{"formula": "CuAl2-type Zr₂Ni", "xc": "WC", "electronic density of states near the Fermi level (within about 0.2 eV) [states/eV per atom]": 1.098}
{"formula": "monoclinic ordered NiSi₀.₇₅Ge₀.₂₅", "sg": "Pm", "case": "-3.6% (010) biaxial strain", "xc": "DFT-PBEsol", "electronic density of states near the Fermi level (within about 0.2 eV) [states/eV per atom]": 0.252, "mean biaxial stress (tension positive) [GPa]": -5.935}
{"formula": "hexagonal Cd₂BiCl", "sg": "P6̄m2", "xc": "DFT-PBEsol", "electronic density of states near the Fermi level (within about 0.2 eV) [states/eV per atom]": 0.240, "mean Fermi speed [10⁵ m/s]": 4.856}
{"formula": "trigonal ordered Hf₀.₅Ti₀.₅S₀.₅Se₁.₅", "sg": "P3m1", "case": "uniaxial strain ε = +1.5% along [112̄0]", "xc": "PBE+D3(BJ)", "remark": "doubtful", "electronic density of states near the Fermi level (within about 0.2 eV) [states/eV per atom]": 0.151}
{"formula": "tetragonal Ni₂Cu₃Al₃", "sg": "P4mm", "case": "under an applied pressure of 10 GPa", "xc": "BLYP", "electronic density of states near the Fermi level (within about 0.2 eV) [states/eV per atom]": 0.369}
{"formula": "orthorhombic InSbS₄", "sg": "Cmmm", "case": "at the lattice parameters of InSbSe₄", "xc": "DFT-PBE", "remark": "doubtful", "electronic density of states near the Fermi level (within about 0.2 eV) [states/eV per atom]": 0.874}
{"formula": "TiReS2Se2", "sg": "P-6m2", "xc": "DFT-PBEsol", "electronic density of states near the Fermi level (within about 0.2 eV) [states/eV per atom]": 0.568}
{"formula": "VMo₂S₆", "case": "two-dimensional (2D) nanosheet", "xc": "DFT-PBE", "electronic density of states near the Fermi level (within about 0.2 eV) [states/eV per atom]": 0.323, "spin polarisation in the vicinity of the Fermi level [%]": 47.03, "max. atomic spin moment ms [μ_B]": 0.361}
{"formula": "orthorhombic ordered PtGe₀.₅Si₀.₅", "sg": "Pmn2₁", "case": "under an applied pressure of 5 GPa", "xc": "TPSS", "electronic density of states near the Fermi level (within about 0.2 eV) [states/eV per atom]": 0.229}
{"formula": "rhombohedral TiNbH₄", "sg": "R3̄m", "xc": "DFT-PBE", "electronic density of states near the Fermi level (within about 0.2 eV) [states/eV per atom]": 0.381}
{"formula": "cubic NaSn₃", "sg": "Pm3̄m", "case": "uniaxial strain ε = -1.2% along [001]", "xc": "DFT (LDA)", "electronic density of states near the Fermi level (within about 0.2 eV) [states/eV per atom]": 0.407, "energy difference ΔE with respect to the unstrained lattice [meV/atom]": 0.472, "axial stress under uniaxial loading (tensile positive) [GPa]": -0.402}
{"formula": "ThCr2Si2-type LaPd₂As₂", "case": "+3% (001) biaxial strain", "xc": "AM05", "electronic density of states near the Fermi level (within about 0.2 eV) [states/eV per atom]": 0.329}
{"formula": "monoclinic ordered HfTa₀.₅Nb₀.₅C₂", "sg": "C2/m", "case": "-3% (001) biaxial strain", "xc": "DFT (r2SCAN)", "electronic density of states near the Fermi level (within about 0.2 eV) [states/eV per atom]": 0.263, "energy difference ΔE with respect to the unstrained lattice [meV/atom]": 47.49, "mean biaxial stress (tension positive) [GPa]": -22.66}
{"formula": "cubic Mg₂Ni", "sg": "Fm3̄m", "xc": "LAK", "electronic density of states near the Fermi level (within about 0.2 eV) [states/eV per atom]": 0.366, "mean Fermi speed [10⁵ m/s]": 8.018}
{"formula": "SnSi3", "sg": "P3m1", "case": "on the lattice of GeSi3", "xc": "DFT (LDA)", "electronic density of states near the Fermi level (within about 0.2 eV) [states/eV per atom]": 0.091}
{"formula": "trigonal NbMoS₃Se", "sg": "P3m1", "case": "uniaxial strain ε = -0.5% along [11̄00]", "xc": "DFT-PBE", "electronic density of states near the Fermi level (within about 0.2 eV) [states/eV per atom]": 0.444}
{"formula": "Ta2NbWC4", "sg": "P-6m2", "xc": "SCAN", "electronic density of states near the Fermi level (within about 0.2 eV) [states/eV per atom]": 0.619}
{"formula": "orthorhombic FePtNi₂", "sg": "Pmmm", "case": "+1.2% (001) biaxial strain", "xc": "AM05", "electronic density of states near the Fermi level (within about 0.2 eV) [states/eV per atom]": 1.103, "mean Fermi speed [10⁵ m/s]": 2.606, "spin polarisation in the vicinity of the Fermi level [%]": -57.06, "max. atomic spin moment ms [μ_B]": 2.833}
{"formula": "monoclinic W₂Mo₅", "sg": "C2/m", "xc": "DFT-PBEsol", "electronic density of states near the Fermi level (within about 0.2 eV) [states/eV per atom]": 0.567}
{"formula": "orthorhombic VNbO₄", "sg": "Cmmm", "xc": "DFT (LDA)", "electronic density of states near the Fermi level (within about 0.2 eV) [states/eV per atom]": 0.594, "spin polarisation in the vicinity of the Fermi level [%]": 80.81, "max. atomic spin moment ms [μ_B]": 1.430}
{"formula": "FeNiB2", "sg": "Amm2", "xc": "DFT (LDA)", "electronic density of states near the Fermi level (within about 0.2 eV) [states/eV per atom]": 0.497, "mean Fermi speed [10⁵ m/s]": 2.314, "spin polarisation in the vicinity of the Fermi level [%]": -8.36, "max. atomic spin moment ms [μ_B]": 0.449}
{"formula": "orthorhombic RuCuAl₄", "sg": "Cmmm", "case": "biaxially strained by +2% in the (100) plane, cell otherwise fixed", "xc": "DFT (LDA)", "electronic density of states near the Fermi level (within about 0.2 eV) [states/eV per atom]": 0.319, "mean biaxial stress (tension positive) [GPa]": 6.059}
{"formula": "hexagonal MoCrC₂", "sg": "P6₃/mmc", "case": "biaxially strained by -3% in the (0001) plane, cell otherwise fixed", "xc": "DFT-PBEsol", "remark": "doubtful: the average over energy may be far from the value at the Fermi level itself, and can even change the other way", "electronic density of states near the Fermi level (within about 0.2 eV) [states/eV per atom]": 0.294}
{"formula": "orthorhombic Pb₄C₃Ge", "sg": "Amm2", "case": "uniaxial strain ε = -2% along [001]", "xc": "revPBE+D3(BJ)", "electronic density of states near the Fermi level (within about 0.2 eV) [states/eV per atom]": 0.165}